DFT results

With r2SCAN, we obtain for (Mg, Ge)-codoped GaN (10^17.2 and 10^16.75 cm⁻³, respectively) grown at 600 °C, an anion share of 1 and a hydrogen partial pressure of 10^0 bar (remark: hydrogen from H2 or its compound with the anion, whichever gives it the lower chemical potential) a Fermi level at 300 K of 0.230 eV and an acceptor level of 0.218 eV.